Relaxed structures from a DFT study of these cases:
- interstitial Br in RuSi (Pm-3m)
- a neutral Ru vacancy in RuSi (Pm-3m)
- Br trapped at a vacancy of Ru in RuSi (Pm-3m)
- a neutral Si vacancy in RuSi (Pm-3m)
- Br trapped at a vacancy of Si in RuSi (Pm-3m)
- Br migration by the interstitial mechanism in RuSi (Pm-3m); on the way Br takes a site of Si and pushes that atom out

They can include metastable forms, forms that only their symmetry keeps from distorting, and reference structures, such as a clean host or a free molecule. Many lattices were held, and may come from another functional. Learned potentials proposed many of the starting structures, and made any amorphous part.

A supercell (1 Br, 54 Ru and 54 Si atoms), relaxed in r2SCAN:
109
Lattice="8.7551 0 8.7551 0 8.7551 8.7551 0 -8.7551 8.7551" pbc="T T T"
Si 1.458 -1.485 4.309
Si 1.459 1.459 5.119
Ru 0 -5.837 5.837
Ru 0.002 -2.934 5.837
Ru 2.984 -0.066 5.84
Si 1.459 -4.361 7.293
Si 1.459 -1.474 7.298
Si 4.387 -1.468 7.334
Si 4.392 1.46 7.297
Si 1.459 4.394 7.298
Si 1.459 1.46 7.493
Ru 0.002 -2.902 8.755
Ru 2.917 -2.9 8.755
Ru 0.001 0.001 8.754
Ru 2.918 0.001 8.753
Ru 5.82 0.003 8.755
Ru 0 2.918 8.755
Ru 2.918 2.918 8.754
Ru 5.821 2.918 8.755
Ru 0.002 5.822 8.755
Ru 2.917 5.82 8.755
Si 1.46 -7.296 9.473
Si 4.449 -4.304 10.177
Si 7.227 -1.527 10.179
Si 1.459 -1.442 10.231
Si 4.359 -1.438 10.224
Si 1.459 1.46 10.244
Si 4.361 1.46 10.231
Si 1.459 4.362 10.231
Si 4.359 4.358 10.225
Si 1.458 -4.35 10.283
Si 7.269 1.46 10.28
Si 1.458 7.27 10.283
Br 1.47 -7.292 11.673
Ru 3.188 -5.555 11.673
Ru 5.837 -2.916 11.673
Ru 2.926 -2.802 11.673
Ru 8.485 -0.264 11.673
Ru 0.031 0.032 11.673
Ru 2.887 0.034 11.673
Ru 5.726 -0.007 11.674
Ru 0.032 2.888 11.674
Ru 2.887 2.886 11.673
Ru 5.725 2.926 11.673
Ru 8.483 3.184 11.673
Ru 2.926 5.721 11.673
Ru 5.836 5.837 11.674
Ru 3.185 8.475 11.673
Si 4.399 -7.295 13.058
Si 1.458 -4.35 13.063
Si 7.314 -4.395 13.122
Si 1.459 -1.442 13.116
Si 4.359 -1.438 13.123
Si 1.459 1.46 13.102
Si 4.361 1.46 13.116
Si 7.269 1.46 13.067
Si 1.459 4.362 13.116
Si 4.359 4.358 13.122
Si 4.449 -4.304 13.17
Si 7.226 -1.528 13.168
Si 7.226 4.448 13.168
Si 4.449 7.224 13.17
Ru 2.983 -5.77 14.596
Ru 5.852 -5.837 14.591
Ru 0.002 -2.902 14.592
Ru 2.917 -2.9 14.592
Ru 5.837 -2.916 14.601
Ru 8.69 -0.064 14.596
Ru 0.001 0.001 14.593
Ru 2.918 0.001 14.593
Ru 5.82 0.003 14.592
Ru 2.918 2.918 14.593
Ru 5.821 2.918 14.592
Ru 8.691 2.983 14.597
Ru 2.917 5.82 14.592
Ru 5.837 5.837 14.601
Si 1.459 1.46 15.854
Si 7.28 -7.295 16.047
Si 7.286 -4.368 16.011
Si 1.459 -1.473 16.049
Si 4.387 -1.468 16.013
Si 4.392 1.46 16.05
Si 4.387 4.388 16.013
Si 7.286 7.288 16.011
Si 4.387 -4.367 16.089
Si 7.286 -1.467 16.09
Si 7.28 1.46 16.055
Si 7.286 4.387 16.091
Ru 8.691 -5.772 17.505
Ru 5.837 -2.918 17.501
Ru 2.984 -0.066 17.507
Ru 5.853 0.003 17.511
Ru 5.852 2.918 17.511
Ru 2.983 2.985 17.506
Ru 5.837 5.839 17.501
Ru 8.69 8.692 17.506
Si 7.226 -4.307 18.934
Si 4.449 -1.531 18.932
Si 7.314 -1.44 18.98
Si 4.399 1.46 19.044
Si 7.31 1.46 18.987
Si 7.314 4.36 18.98
Ru 8.746 -2.808 20.429
Ru 5.947 -0.008 20.429
Ru 5.948 2.928 20.429
Ru 8.747 5.728 20.429
Si 7.314 -1.44 21.878
Si 7.31 1.46 21.87
Ru 5.853 0.003 23.346

A supercell (1 Br, 54 Ru and 54 Si atoms), relaxed in r2SCAN:
109
Lattice="8.7551 0 8.7551 0 8.7551 8.7551 0 -8.7551 8.7551" pbc="T T T"
Ru 0.002 -0.016 2.91
Si 1.459 -1.462 4.367
Si 1.459 1.48 4.354
Ru 2.977 0.051 5.778
Ru 0.005 2.935 5.833
Ru 0.009 5.834 5.861
Si 1.459 -4.98 7.187
Si 1.458 -0.803 7.226
Si 4.444 -1.45 7.3
Si 4.391 1.481 7.291
Si 1.459 1.62 7.302
Si 1.459 4.404 7.295
Si 1.46 -2.878 7.601
Ru 2.977 0.043 8.783
Ru 5.858 0.004 8.759
Ru 0.01 2.927 8.75
Ru 2.908 2.927 8.75
Ru 5.79 2.909 8.753
Ru 0.048 5.827 8.767
Ru 2.87 5.827 8.767
Ru 0.001 8.719 8.751
Ru 3.305 -2.904 8.874
Br 1.459 -4.277 10.128
Si 1.459 -7.338 10.214
Si 7.329 -1.481 10.213
Si 1.459 -1.412 10.187
Si 7.282 1.428 10.222
Si 1.459 1.48 10.222
Si 4.381 1.489 10.223
Si 1.459 4.383 10.215
Si 4.344 4.394 10.208
Si 1.459 7.284 10.214
Si 4.486 -4.434 10.258
Si 4.46 -1.397 10.267
Ru 2.966 -5.878 11.701
Ru 3.011 -2.852 11.749
Ru 5.887 -2.92 11.68
Ru 2.922 0.027 11.667
Ru 5.85 0.002 11.683
Ru 0.006 2.928 11.655
Ru 2.912 2.928 11.655
Ru 5.808 2.918 11.674
Ru 8.707 2.877 11.701
Ru 0.018 5.835 11.678
Ru 2.901 5.835 11.678
Ru 5.787 5.835 11.68
Ru 2.916 8.739 11.665
Si 4.388 -7.25 13.1
Si 4.381 -4.365 13.137
Si 7.296 -4.379 13.119
Si 1.459 -4.347 13.143
Si 1.459 -1.482 13.113
Si 4.382 -1.463 13.144
Si 7.294 -1.464 13.128
Si 1.459 1.438 13.099
Si 4.389 1.414 13.106
Si 7.285 1.505 13.1
Si 1.459 4.373 13.123
Si 4.378 4.375 13.119
Si 7.293 4.39 13.137
Si 4.379 7.291 13.128
Ru 8.667 -2.927 14.537
Ru 8.696 0.05 14.532
Ru 2.97 2.867 14.511
Ru 3.007 5.828 14.537
Ru 2.913 -5.82 14.588
Ru 5.821 -5.843 14.582
Ru 2.909 -2.921 14.616
Ru 5.806 -2.925 14.588
Ru 0.003 -0.02 14.581
Ru 2.914 -0.02 14.581
Ru 5.825 -0.008 14.589
Ru 5.852 2.912 14.582
Ru 5.867 5.83 14.588
Si 7.274 -7.326 16.037
Si 7.224 -4.401 16.04
Si 4.35 -1.467 16.049
Si 4.399 1.429 16.037
Si 7.282 1.481 16.046
Si 4.45 4.354 16.04
Si 7.323 7.288 16.049
Si 4.346 -4.373 16.055
Si 1.459 -1.491 16.054
Si 7.23 -1.45 16.055
Si 1.459 1.314 16.068
Si 7.327 4.382 16.055
Ru 8.643 -5.936 17.456
Ru 5.679 -2.915 17.494
Ru 2.917 -0.036 17.506
Ru 5.815 0.004 17.514
Ru 8.696 0.043 17.538
Ru 3.03 2.82 17.456
Ru 5.883 2.909 17.508
Ru 5.994 5.84 17.493
Ru 8.368 -2.904 17.628
Si 7.187 -4.433 19.013
Si 4.344 -1.481 18.968
Si 7.213 -1.397 19.021
Si 4.391 1.428 18.977
Si 7.292 1.489 18.978
Si 7.329 4.394 18.964
Ru 5.823 0.002 20.438
Ru 8.751 0.027 20.422
Ru 5.865 2.918 20.43
Ru 8.662 -2.852 20.504
Si 7.291 -1.463 21.899
Si 7.284 1.414 21.861
Ru 5.848 -0.008 23.344
Ru 8.703 2.867 23.266

A supercell (1 Br, 53 Ru and 54 Si atoms), relaxed in r2SCAN:
108
Lattice="8.7551 0 8.7551 0 8.7551 8.7551 0 -8.7551 8.7551" pbc="T T T"
Ru 2.934 0.002 2.94
Si 1.455 -1.457 4.38
Si 1.454 1.453 4.391
Ru 2.914 -2.91 5.832
Ru 2.916 0.001 5.844
Ru 2.912 2.92 5.834
Si 1.456 -4.364 7.296
Si 1.452 -1.458 7.297
Si 4.357 -1.457 7.303
Si 4.344 1.448 7.306
Si 1.453 1.456 7.299
Si 1.454 4.361 7.299
Ru 2.91 -2.92 8.752
Ru 5.819 -2.934 8.752
Ru 2.876 -0.004 8.763
Ru 5.756 -0.022 8.786
Ru 2.915 2.915 8.754
Ru 2.932 5.821 8.751
Si 1.453 -4.374 10.213
Si 4.381 -4.375 10.218
Si 1.454 -1.459 10.213
Si 4.363 -1.46 10.216
Si 7.309 -1.457 10.215
Si 1.452 1.458 10.213
Si 4.355 1.453 10.215
Si 1.454 4.374 10.212
Si 4.37 4.381 10.219
Si 1.438 7.305 10.208
Si 1.549 -7.269 10.32
Si 7.202 1.491 10.325
Ru 2.93 -5.821 11.681
Ru 2.914 -2.914 11.668
Ru 5.837 -2.91 11.665
Ru 8.753 -2.923 11.678
Ru 2.909 0.004 11.679
Ru 5.818 0.002 11.695
Ru 8.754 -0.007 11.701
Ru 2.914 2.924 11.665
Ru 5.821 2.935 11.682
Ru 8.753 2.92 11.678
Ru 2.913 5.846 11.663
Si 4.37 -7.303 13.131
Si 1.453 -4.381 13.133
Si 4.375 -4.354 13.108
Si 7.296 -4.364 13.12
Si 1.453 -1.46 13.131
Si 4.38 -1.465 13.131
Si 7.297 -1.457 13.136
Si 1.455 1.457 13.121
Si 4.381 1.452 13.132
Si 7.298 1.453 13.146
Si 1.457 4.391 13.12
Si 4.374 4.401 13.109
Si 7.299 4.374 13.134
Si 4.371 7.289 13.131
Ru -0.001 -0.017 14.52
Ru 5.83 -8.747 14.59
Ru 5.798 -5.795 14.55
Ru 8.752 -5.822 14.578
Ru 2.928 -2.926 14.574
Ru 5.837 -2.91 14.588
Ru 8.753 -2.915 14.593
Ru 2.921 0.006 14.591
Ru 5.835 0.001 14.599
Ru 8.753 -0.004 14.606
Ru 5.838 2.92 14.59
Ru 8.753 2.914 14.595
Ru 2.95 2.958 14.552
Ru 5.822 5.829 14.574
Ru 8.753 5.832 14.586
Si 7.098 -7.16 15.922
Si 1.652 1.586 15.93
Si 1.551 -1.571 16.023
Si 7.201 7.179 16.02
Si 4.369 -4.374 16.058
Si 7.295 -4.363 16.051
Si 4.394 -1.458 16.058
Si 7.299 -1.458 16.053
Si 4.407 1.448 16.061
Si 7.298 1.456 16.054
Si 4.382 4.38 16.058
Si 7.298 4.361 16.055
Br 8.737 -8.384 17.124
Ru 5.827 -5.831 17.503
Ru 8.754 -5.767 17.529
Ru 5.84 -2.92 17.507
Ru 8.753 -2.9 17.514
Ru 2.991 -0.021 17.54
Ru 5.872 -0.003 17.519
Ru 8.752 0.003 17.507
Ru 2.923 2.924 17.505
Ru 5.836 2.916 17.509
Ru 8.753 2.906 17.515
Ru 8.754 5.816 17.512
Si 7.298 -4.374 18.968
Si 4.388 -1.46 18.971
Si 7.297 -1.459 18.968
Si 4.396 1.453 18.971
Si 7.3 1.457 18.969
Si 7.298 4.373 18.968
Ru 5.837 -2.914 20.423
Ru 8.753 -2.917 20.426
Ru 5.842 0.004 20.434
Ru 8.753 -0.001 20.41
Ru 5.837 2.924 20.42
Ru 8.754 2.918 20.428
Si 7.299 -1.46 21.886
Si 7.296 1.457 21.875

A supercell (1 Br, 53 Ru and 54 Si atoms), relaxed in r2SCAN:
108
Lattice="8.7551 0 8.7551 0 8.7551 8.7551 0 -8.7551 8.7551" pbc="T T T"
Br 0.003 -0.007 0.054
Ru 0.001 -2.923 2.924
Ru 0.001 0 2.939
Ru 2.924 0 2.924
Ru 0.001 2.924 2.924
Si 1.456 -1.455 4.384
Si 1.456 1.456 4.384
Ru 0.001 -5.83 5.83
Ru 0.001 -2.916 5.837
Ru 2.918 -2.918 5.838
Ru 0.001 0 5.844
Ru 2.917 0 5.837
Ru 5.831 0 5.83
Ru 0 2.916 5.837
Ru 2.918 2.917 5.838
Ru 0.001 5.83 5.83
Si 1.455 -4.365 7.298
Si 1.459 -1.458 7.295
Si 4.366 -1.455 7.298
Si 1.459 1.459 7.295
Si 4.366 1.455 7.299
Si 1.455 4.365 7.298
Ru 0 -5.804 8.754
Ru 2.926 -5.83 8.755
Ru 0 -2.9 8.754
Ru 2.918 -2.918 8.755
Ru 5.83 -2.925 8.755
Ru -0.001 0 8.753
Ru 2.9 0 8.754
Ru 5.805 0 8.754
Ru 0 2.901 8.754
Ru 2.918 2.918 8.755
Ru 5.83 2.925 8.755
Ru 0 5.804 8.754
Ru 2.925 5.83 8.755
Si 1.456 -4.363 10.211
Si 4.378 -4.378 10.211
Si 1.459 -1.458 10.213
Si 4.364 -1.455 10.211
Si 1.459 1.458 10.213
Si 4.364 1.455 10.211
Si 1.456 4.363 10.211
Si 4.378 4.377 10.211
Si 1.559 -7.195 10.301
Si 7.195 -1.559 10.303
Si 7.197 1.559 10.301
Si 1.561 7.195 10.303
Ru 2.937 -5.819 11.691
Ru 0 -2.917 11.673
Ru 2.918 -2.917 11.673
Ru 5.819 -2.936 11.691
Ru 0 0 11.658
Ru 2.917 0 11.673
Ru 5.832 0 11.679
Ru 0 2.917 11.673
Ru 2.918 2.917 11.673
Ru 5.82 2.936 11.691
Ru 2.937 5.819 11.691
Si 4.379 -7.298 13.133
Si 1.458 -4.377 13.133
Si 4.378 -4.378 13.136
Si 7.298 -4.379 13.133
Si 1.455 -1.455 13.124
Si 4.377 -1.457 13.133
Si 7.3 -1.455 13.139
Si 1.455 1.455 13.124
Si 4.377 1.458 13.133
Si 7.3 1.456 13.139
Si 1.458 4.376 13.133
Si 4.378 4.377 13.136
Si 7.298 4.379 13.133
Si 4.379 7.298 13.133
Ru 5.823 -5.823 14.578
Ru 2.934 -2.933 14.577
Ru 5.838 -2.918 14.593
Ru 0.001 0 14.566
Ru 2.926 0 14.585
Ru 5.84 0 14.592
Ru 2.933 2.933 14.578
Ru 5.838 2.918 14.593
Ru 5.823 5.822 14.578
Si 7.214 -7.212 15.967
Si 1.545 -1.544 15.964
Si 1.543 1.544 15.966
Si 7.211 7.212 15.965
Si 4.378 -4.378 16.052
Si 7.301 -4.365 16.054
Si 4.39 -1.455 16.053
Si 7.297 -1.458 16.05
Si 4.39 1.455 16.054
Si 7.297 1.459 16.05
Si 4.378 4.378 16.052
Si 7.301 4.366 16.054
Ru 5.838 -2.918 17.51
Ru 2.951 0 17.509
Ru 5.854 0 17.509
Ru 5.838 2.918 17.51
Si 7.3 -4.363 18.966
Si 4.393 -1.455 18.966
Si 7.297 -1.458 18.968
Si 4.392 1.455 18.966
Si 7.297 1.458 18.968
Si 7.3 4.363 18.966
Ru 5.838 -2.917 20.428
Ru 5.838 0 20.427
Ru 5.838 2.917 20.428
Si 7.301 -1.455 21.879
Si 7.301 1.455 21.88

A supercell (1 Br, 54 Ru and 53 Si atoms), relaxed in r2SCAN:
108
Lattice="8.7551 0 8.7551 0 8.7551 8.7551 0 -8.7551 8.7551" pbc="T T T"
Si 1.461 -1.519 4.378
Br 1.456 1.453 4.378
Ru 0.001 -2.936 5.839
Ru 2.967 -0.048 5.887
Si 1.46 -4.384 7.289
Si 1.46 -1.473 7.311
Si 4.38 -1.46 7.298
Si 4.392 1.459 7.31
Si 1.46 4.39 7.31
Si 1.461 1.46 7.356
Ru 0 -5.836 8.738
Ru -0.001 -2.918 8.755
Ru 2.921 -2.918 8.755
Ru 5.838 -2.917 8.754
Ru 0.001 0 8.774
Ru 2.92 0 8.774
Ru 5.838 0 8.756
Ru 0 2.918 8.774
Ru 2.919 2.919 8.774
Ru 0 5.837 8.755
Si 1.461 -7.295 10.155
Si 1.46 -4.365 10.201
Si 4.379 -4.376 10.214
Si 1.46 -1.453 10.222
Si 4.379 -1.46 10.216
Si 7.295 -1.461 10.213
Si 1.46 1.459 10.226
Si 4.373 1.46 10.222
Si 7.283 1.46 10.201
Si 1.46 4.372 10.222
Si 4.379 4.378 10.216
Si 1.46 7.282 10.201
Ru 2.967 -5.789 11.624
Ru 8.709 -0.048 11.625
Ru 0.001 -2.902 11.672
Ru 2.919 -2.901 11.672
Ru 5.837 -2.918 11.67
Ru 0.005 0.004 11.679
Ru 2.915 0.004 11.679
Ru 5.821 0 11.672
Ru 0.005 2.914 11.679
Ru 2.915 2.914 11.679
Ru 5.82 2.919 11.672
Ru 0 5.819 11.672
Ru 2.919 5.819 11.672
Si 4.435 -7.295 13.133
Si 4.39 -4.366 13.133
Si 7.303 -4.384 13.133
Si 1.461 -4.322 13.133
Si 1.46 -1.452 13.133
Si 4.372 -1.453 13.133
Si 7.284 -1.472 13.133
Si 1.46 1.459 13.133
Si 4.37 1.459 13.133
Si 7.237 1.461 13.133
Si 1.46 4.368 13.133
Si 4.372 4.371 13.133
Si 7.285 4.389 13.133
Si 4.391 7.283 13.133
Ru 2.967 -5.79 14.642
Ru 5.855 -5.837 14.594
Ru 0.001 -2.902 14.594
Ru 2.92 -2.901 14.594
Ru 5.838 -2.919 14.593
Ru 0.005 0.004 14.588
Ru 2.915 0.003 14.588
Ru 5.821 0 14.595
Ru 8.709 -0.048 14.642
Ru 0.005 2.914 14.588
Ru 2.915 2.914 14.588
Ru 5.82 2.919 14.594
Ru 8.708 2.965 14.642
Ru 2.92 5.819 14.595
Ru 5.838 5.837 14.593
Si 7.303 -7.296 16.045
Si 1.46 -1.453 16.044
Si 1.46 1.459 16.041
Si 4.372 1.459 16.045
Si 4.379 -4.376 16.052
Si 7.296 -4.377 16.05
Si 4.38 -1.46 16.05
Si 7.295 -1.461 16.053
Si 7.283 1.46 16.066
Si 4.379 4.379 16.05
Si 7.296 4.379 16.052
Si 7.296 7.295 16.05
Ru 5.837 -5.833 17.51
Ru 2.921 -2.918 17.51
Ru 5.838 -2.917 17.509
Ru 0.001 0 17.493
Ru 2.92 0 17.493
Ru 5.838 0 17.511
Ru 2.919 2.919 17.493
Ru 5.837 2.922 17.511
Si 7.295 -4.376 18.968
Si 4.38 -1.461 18.968
Si 7.296 -1.46 18.971
Si 4.392 1.459 18.956
Si 7.303 1.459 18.977
Si 7.296 4.379 18.971
Ru 8.708 -5.79 20.38
Ru 5.837 -2.919 20.425
Ru 2.967 -0.048 20.38
Ru 5.855 0 20.428
Ru 5.855 2.919 20.427
Si 7.303 -1.454 21.888
Si 7.305 1.459 21.889
Ru 5.855 0 23.35
